Formula; Symmetry; Functional; Electrical resistivity of a square nanowire 8 nm wide at 300 K (r2SCAN) [μΩ-cm]
titanium nickel phosphide (TiNiP); Pnma; r²SCAN; 76.8
Mo₅GeB₂; I4/mcm; r²SCAN; 45.6
B4CN2; Imma; r²SCAN; 7.7
lithium palladium hydride (Li₂PdH₂); I4/mmm; r²SCAN; 26.5